Simulation summary

We ran LAK on r2SCAN geometries on an O atom (bonded to 4 In; 3.63 Å from the defect) at an O vacancy holding one H (charge -1; as H on metal; the missing O was bonded to 4 In; nearest metals In at 1.9 Å, In at 2.2 Å, In at 2.4 Å, In at 2.4 Å and In at 3.4 Å) in amorphous In2O3 (remark: such values missed their lab check; a learned potential made the glass; it may ionize in a larger cell; metals trap two of the electrons, and in HSE06 such forms are almost never as stable as charge +1; includes a lasting rearrangement of the glass; the sign means little, as η is near 1) and found that its ¹⁷O C_Q is 2.98 MHz.
We ran r2SCAN on an O atom (bonded to 2 In and 1 Ga at 1.83 to 2.33 Å) in amorphous In-Ga-Zn-O (In:Ga:Zn = 2:3:1) (no defects, quench #4) (remark: such values missed their lab check; a learned potential made the glass) and found that its ¹⁷O C_Q is 4.46 MHz and its quadrupolar asymmetry parameter ηQ is 0.69.
We ran HSE06 on r2SCAN geometries on an O atom (bonded to 1 In and 2 Ga; to 2 In and 2 Ga without the defect; 2.62 Å from the defect) at interstitial H (charge +1; as a hydroxyl; nearest metals Ga at 2.5 Å, In at 2.5 Å, Ga at 2.7 Å, In at 2.7 Å and Ga at 3.0 Å) in amorphous In-Ga oxide (In:Ga = 3:1) (remark: such values missed their lab check; a learned potential made the glass; includes a lasting rearrangement of the glass) and found that its ¹⁷O C_Q is 4.41 MHz.
When an O atom (bonded to 4 Zn; 3.71 Å from the defect) at interstitial H (charge +1; as a hydroxyl; nearest metals Zn at 2.3 Å, Zn at 2.3 Å, Zn at 2.5 Å, Zn at 2.6 Å and Zn at 2.6 Å) in amorphous GaZnO_x (Ga/Zn = 1/5) is calculated with LAK on r2SCAN geometries (remark: such values missed their lab check; a learned potential made the glass; the sign means little, as η is near 1), the ¹⁷O C_Q is -1.50 MHz.
When an O atom (bonded to 1 In and 3 Zn; 3.15 Å from the defect) at an O vacancy with one H 2.7 Å away (charge -1; as H on metal; the missing O was bonded to 4 Zn; the metals nearest to the vacant site are Zn at 1.6 Å, Zn at 1.7 Å, Zn at 1.7 Å, Zn at 2.8 Å and Zn at 3.1 Å) in amorphous In-Zn oxide (In:Zn = 1:5) is calculated with r2SCAN (remark: such values missed their lab check; a learned potential made the glass; metals trap two of the electrons, and in HSE06 such forms are almost never as stable as charge +1), the ¹⁷O C_Q is 1.26 MHz and the quadrupolar asymmetry parameter ηQ is 0.87.
We ran r2SCAN on an O atom (bonded to 3 In and 1 Ga; 2.77 Å from the defect) at an O vacancy holding one H (charge -1; as H on metal; the missing O was bonded to 1 In and 2 Ga; nearest metals Ga at 1.8 Å, Ga at 2.0 Å, In at 2.4 Å, Ga at 2.8 Å and In at 3.1 Å) in amorphous InGaO_x (In/Ga = 2/1) (remark: such values missed their lab check; a learned potential made the glass; it may ionize in a larger cell; metals trap two of the electrons, and in HSE06 such forms are almost never as stable as charge +1) and found that its ¹⁷O C_Q is 2.67 MHz and its quadrupolar asymmetry parameter ηQ is 0.33.
When an O atom (bonded to 3 Ga; 3.12 Å from the defect) at an O vacancy (charge 0; the missing O was bonded to 3 Ga; nearest metals Ga at 1.4 Å, Ga at 1.8 Å, Ga at 2.2 Å, Ga at 3.4 Å and Ga at 3.4 Å) in amorphous InGaO_x (In/Ga = 1/5) is calculated with r2SCAN (remark: such values missed their lab check; a learned potential made the glass), the ¹⁷O C_Q is 4.86 MHz and the quadrupolar asymmetry parameter ηQ is 0.35.
When an O atom (bonded to 1 In and 2 Ga at 1.83 to 2.20 Å) in amorphous In-Ga-Zn-O (In:Ga:Zn = 2:1:3) (no defects, quench #3) is calculated with HSE06 on r2SCAN geometries (remark: such values missed their lab check; a learned potential made the glass), the ¹⁷O C_Q is 3.82 MHz.